- magnesium indium gallium selenide (MgInGaSe4) [I-4]: r²SCAN+rVV10 electron density of states mass 0.19 m_e, effective density of conduction states at 300 K 2.1e+18 per cm³, distance to the next conduction band 1.01 eV, hole mass 0.94 m_e, hole density of states mass 2.9 m_e, effective density of valence states at 300 K 1.3e+20 per cm³
- rubidium tin oxide (Rb2Sn2O3) [R-3m]: r2SCAN meta-GGA electron density of states mass 0.79 m_e, effective density of conduction states at 300 K 1.8e+19 per cm³, distance to the next conduction band 0.00 eV, hole mass 0.28 m_e, hole density of states mass 0.26 m_e, effective density of valence states at 300 K 3.4e+18 per cm³
- Ca2BeMnO5 [Cmc21]: r²SCAN+U electron density of states mass 2.6 m_e, effective density of conduction states at 300 K 1e+20 per cm³, distance to the next conduction band of its spin 0.32 eV, distance to the conduction bottom of the other spin 0.90 eV, hole mass 2.6 m_e, hole density of states mass 1.9 m_e
- lanthanum copper scandium selenide (La2CuScSe5) [Cmc21]: r2SCAN meta-GGA electron density of states mass 2.3 m_e, effective density of conduction states at 300 K 8.9e+19 per cm³, distance to the next conduction band 0.27 eV, hole mass 0.65 m_e, hole density of states mass 0.78 m_e, effective density of valence states at 300 K 1.7e+19 per cm³
- La1 Ni1 O6 Sr1 Ta1 [F-43m]: r²SCAN+U electron density of states mass 31 m_e, effective density of conduction states at 300 K 4.3e+21 per cm³, distance to the next conduction band of its spin 0.00 eV, hole mass 2.7 m_e, hole density of states mass 8.1 m_e, effective density of valence states at 300 K 5.8e+20 per cm³
- Ga2UBr6 [P21/c]: r²SCAN+U electron density of states mass 13 m_e, effective density of conduction states at 300 K 1.1e+21 per cm³, distance to the next conduction band of its spin 0.00 eV, distance to the conduction bottom of the other spin 1.03 eV, hole mass 3.7 m_e, hole density of states mass 4.6 m_e
- Tl2MnSnF6 [R-3]: r²SCAN+U electron density of states mass 2.9 m_e, effective density of conduction states at 300 K 1.2e+20 per cm³, distance to the next conduction band of its spin 0.09 eV, hole mass 1.9 m_e, hole density of states mass 2.0 m_e, effective density of valence states at 300 K 7.4e+19 per cm³
- lead indium bromide (Pb3In2Br8) [C2/m]: r²SCAN+rVV10 electron density of states mass 0.60 m_e, effective density of conduction states at 300 K 1.2e+19 per cm³, distance to the next conduction band 0.42 eV, hole mass 0.98 m_e, hole density of states mass 1.8 m_e, effective density of valence states at 300 K 6.2e+19 per cm³
- O2 Si1 [R-3]: r2SCAN meta-GGA electron density of states mass 0.61 m_e, effective density of conduction states at 300 K 1.2e+19 per cm³, distance to the next conduction band 3.03 eV, hole mass 8.7 m_e, hole density of states mass 9.4 m_e, effective density of valence states at 300 K 7.2e+20 per cm³
- Nd2V2O4(SeO3)4·H2O [C2/c]: r2SCAN meta-GGA electron density of states mass 13 m_e, effective density of conduction states at 300 K 1.1e+21 per cm³, distance to the next conduction band 0.00 eV, hole mass 12 m_e, hole density of states mass 7.1 m_e, effective density of valence states at 300 K 4.7e+20 per cm³
- barium strontium rhenium oxide (Ba2SrReO6) [R-3]: r2SCAN meta-GGA electron density of states mass 4.0 m_e, effective density of conduction states at 300 K 2e+20 per cm³, distance to the next conduction band of its spin 0.00 eV, distance to the conduction bottom of the other spin 0.11 eV, hole mass 2.8 m_e, hole density of states mass 7.8 m_e
- cesium rhenium iodide (Cs2ReI6) [Fm-3m]: r²SCAN+rVV10 electron density of states mass 1.9 m_e, effective density of conduction states at 300 K 6.5e+19 per cm³, distance to the next conduction band of its spin 0.17 eV, hole mass 1.1 m_e, hole density of states mass 3.0 m_e, effective density of valence states at 300 K 1.3e+20 per cm³
- CsLiIn2Cl8 [R-3]: r²SCAN+rVV10 electron density of states mass 0.61 m_e, effective density of conduction states at 300 K 1.2e+19 per cm³, distance to the next conduction band 0.52 eV, hole mass 6.6 m_e, hole density of states mass 13 m_e, effective density of valence states at 300 K 1.2e+21 per cm³
- lutetium yttrium oxide (LuY7O12) [I212121]: r2SCAN meta-GGA electron density of states mass 0.55 m_e, effective density of conduction states at 300 K 1e+19 per cm³, distance to the next conduction band 0.50 eV, hole mass 4.5 m_e, hole density of states mass 6.9 m_e, effective density of valence states at 300 K 4.5e+20 per cm³
- La2SeSF2 [P4mm]: r2SCAN meta-GGA electron density of states mass 0.54 m_e, effective density of conduction states at 300 K 9.9e+18 per cm³, distance to the next conduction band 0.99 eV, hole mass 1.3 m_e, hole density of states mass 3.5 m_e, effective density of valence states at 300 K 1.7e+20 per cm³
- B3 H12 K1 Zn1 [R3]: r2SCAN meta-GGA electron density of states mass 1.7 m_e, effective density of conduction states at 300 K 5.8e+19 per cm³, distance to the next conduction band 0.18 eV, hole mass 2.6 m_e, hole density of states mass 5.2 m_e, effective density of valence states at 300 K 3e+20 per cm³
- Cl2 Pb2 S1 [P-3m1]: r²SCAN+rVV10 electron density of states mass 0.88 m_e, effective density of conduction states at 300 K 2.1e+19 per cm³, distance to the next conduction band 1.42 eV, hole mass 0.77 m_e, hole density of states mass 0.77 m_e, effective density of valence states at 300 K 1.7e+19 per cm³
- sodium lithium manganese oxide (NaLiMnO3) [C2/m]: r²SCAN+U electron density of states mass 1.9 m_e, effective density of conduction states at 300 K 6.5e+19 per cm³, distance to the next conduction band of its spin 0.24 eV, distance to the conduction bottom of the other spin 0.85 eV, hole mass 5.7 m_e, hole density of states mass 5.7 m_e
- potassium lithium gold fluoride (K3Li2AuF9) [C2/m]: r2SCAN meta-GGA electron density of states mass 3.7 m_e, effective density of conduction states at 300 K 1.8e+20 per cm³, distance to the next conduction band of its spin 0.36 eV, hole mass 42 m_e, hole density of states mass 16 m_e, effective density of valence states at 300 K 1.5e+21 per cm³
- Bi4O7 [P-1]: r2SCAN meta-GGA electron density of states mass 1.6 m_e, effective density of conduction states at 300 K 4.9e+19 per cm³, distance to the next conduction band 0.90 eV, hole mass 3.2 m_e, hole density of states mass 6.4 m_e, effective density of valence states at 300 K 4.1e+20 per cm³
- sodium strontium uranium sulfide (Na2Sr2US6) [C2/m]: r²SCAN+rVV10 electron density of states mass 32 m_e, effective density of conduction states at 300 K 4.6e+21 per cm³, distance to the next conduction band 0.29 eV, hole mass 2.0 m_e, hole density of states mass 4.2 m_e, effective density of valence states at 300 K 2.2e+20 per cm³
- magnesium manganese oxide (MgMn4O8) [Pm]: r²SCAN+U electron density of states mass 5.6 m_e, effective density of conduction states at 300 K 3.3e+20 per cm³, distance to the next conduction band of its spin 0.13 eV, hole mass 5.5 m_e, hole density of states mass 7.2 m_e, effective density of valence states at 300 K 4.9e+20 per cm³
- Ba4Fe2WMoO12 [C2]: r²SCAN+U electron density of states mass 2.4 m_e, effective density of conduction states at 300 K 9.1e+19 per cm³, distance to the next conduction band of its spin 0.03 eV, hole mass 18 m_e, hole density of states mass 21 m_e, effective density of valence states at 300 K 2.5e+21 per cm³
- cerium mercury bromide (CeHgBr6) [P-31m]: r²SCAN+rVV10 electron density of states mass 31 m_e, effective density of conduction states at 300 K 4.4e+21 per cm³, distance to the next conduction band 0.12 eV, hole mass 3.1 m_e, hole density of states mass 13 m_e, effective density of valence states at 300 K 1.2e+21 per cm³